First-principles data

- Pb3TeO4I2 in Amm2: PBEsol (remark: doubtful) hole effective mass m_h* harmonically averaged over directions 1.232 m₀
- Cu2ZnCl4 in I-42m: PBEsol+U hole effective mass m_h* harmonically averaged over directions 1.518 m₀
- MgZn2HgSSe3 in Pm: PBEsol hole effective mass m_h* harmonically averaged over directions 0.213 m₀, Hill shear modulus 20.22 GPa, Hill-averaged Young's modulus 54.41 GPa, frequency of the highest optical mode at Γ in the computed cell 322.6 cm^-1, alloy formation enthalpy from the Pm parent compounds Mg3HgSSe3 and Zn3HgSSe3 2.024 meV per atom, Poisson's ratio (Voigt–Reuss–Hill average) 0.345
- Rb2NaIrCl6 in P-3m1: r2SCAN-L hole effective mass m_h* harmonically averaged over directions 3.500 m₀
- Na10AsPO8Te2 in P-4m2: mBJ (remark: doubtful) hole effective mass m_h* harmonically averaged over directions 3.106 m₀
- Cu2CoBr4 in I-42m: PBEsol hole effective mass m_h* harmonically averaged over directions 1.320 m₀, Hill shear modulus 11.83 GPa, Hill-averaged Young's modulus 30.64 GPa, single-crystal elastic constant C11 34.14 GPa, single-crystal elastic constant C12 19.33 GPa, single-crystal elastic constant C13 20.97 GPa
- CsRbAs3 in Fmmm: HSE06 hole effective mass m_h* harmonically averaged over directions 0.556 m₀
- GaAl4N5 in I-4: PBEsol (remark: doubtful) hole effective mass m_h* harmonically averaged over directions 0.614 m₀
- K2PbMo2O8 in R-3m: r²SCAN hole effective mass m_h* harmonically averaged over directions 1.012 m₀
- C7NH3Se in P1: r2SCAN+D3(BJ) (remark: doubtful) hole effective mass m_h* harmonically averaged over directions 0.505 m₀
- LiTlZnSe2 in C2/m: PBEsol hole effective mass m_h* harmonically averaged over directions 0.893 m₀, Hill shear modulus 14.67 GPa, Hill-averaged Young's modulus 37.23 GPa, Poisson's ratio (Voigt–Reuss–Hill average) 0.269, longitudinal wave velocity of the polycrystalline aggregate 2.727 km s⁻¹
- Cd2BiSbAs2O10 in P1: mTASK hole effective mass m_h* harmonically averaged over directions 1.666 m₀
- In4Se3S in Pm, 2D sheet, 1 layer: rVV10 hole effective mass m_h* harmonically averaged over directions 3.960 m₀
- Sr3V2O8 in R-3m: mBJ (remark: doubtful) hole effective mass m_h* harmonically averaged over directions 2.671 m₀
- CaIn2Te3S in C2: PBEsol hole effective mass m_h* harmonically averaged over directions 0.485 m₀
- ZrBrCl in R3m: LDA hole effective mass m_h* harmonically averaged over directions 0.642 m₀
- ScAl3Se4Te2 in C2: PBEsol hole effective mass m_h* harmonically averaged over directions 0.322 m₀, frequency of the highest optical mode at Γ in the computed cell 336.4 cm^-1
- BaHBr2 in P2/m: r²SCAN (remark: doubtful) hole effective mass m_h* harmonically averaged over directions 0.980 m₀
- Ti3Br5Cl in Cm: r2SCAN+D3(BJ) (remark: doubtful) hole effective mass m_h* harmonically averaged over directions 0.871 m₀
- Sn3TeO4Br2 in Amm2: MS2 hole effective mass m_h* harmonically averaged over directions 0.745 m₀
- BaSrCa2Sb2O in Imm2: PBEsol hole effective mass m_h* harmonically averaged over directions 0.207 m₀, Hill shear modulus 24.68 GPa, Hill-averaged Young's modulus 61.33 GPa, frequency of the highest optical mode at Γ in the computed cell 324.2 cm^-1, alloy formation enthalpy from the I4mm parent compounds BaSr3Sb2O and BaCa3Sb2O 32.26 meV per atom, Poisson's ratio (Voigt–Reuss–Hill average) 0.242
- MgZn4S4Te in R3m: PBEsol+D3(BJ) hole effective mass m_h* harmonically averaged over directions 0.290 m₀
- BeZnTe2 in Pna21: HLE17 hole effective mass m_h* harmonically averaged over directions 0.406 m₀
- InAl2GaAs2Sb2 in Cm: PBEsol hole effective mass m_h* harmonically averaged over directions 0.131 m₀, Hill shear modulus 29.72 GPa, Hill-averaged Young's modulus 75.97 GPa, frequency of the highest optical mode at Γ in the computed cell 327.5 cm^-1, alloy formation enthalpy from the Cm parent compounds InAl3As2Sb2 and InGa3As2Sb2 -7.593 meV per atom, Poisson's ratio (Voigt–Reuss–Hill average) 0.278